Simulation summary

When the gas-phase dissociative electron attachment e⁻ + MoCp2F → MoCpF⁻ + Cp is calculated with ωB97M-V//ωB97X-D3(BJ) (remark: not checked against measurements), the thermochemical threshold at 0 K is 2.88 eV.
We ran r²SCAN+rVV10 on polar orthorhombic (Pca21) ZrO2 with Bi on 6.25% of the cation sites and compensating vacancies on 1.56% of the O sites (stress-free, one quasi-random Zr30Bi2O63 cell, uniform polarization reversal with the polar and spacer layers swapping roles) (remark: this method missed its lab check; real films switch at far lower fields) and found that its intrinsic coercive field from the maximum slope of the switching path, forward is 9.7 MV/cm and its Ec (intrinsic, max. path slope, backward) is 4.5 MV/cm.